Computed values

ωB97M-V/SMD//B3LYP-D4 run on intermediate in the aqueous cleavage of the Mo-N bond of MoO2(OH)-NHMoO2OH (a cluster model of the oxidised surface of a nitride of Mo) by HF with H3O⁺, 3 further explicit waters, etchant at 1 mol/L, its parts already together, a path on which the metal first binds the new group; at this point: with the bond whole and a new group other than water on the metal finished: WBI of the Mo–N bond to the leaving group = 0.48, IAO partial charge of the central Mo = 1.91 e, IAO atomic charge on the departing N atom = -0.91 e, Wiberg bond index of the newly formed Mo–F bond = 0.60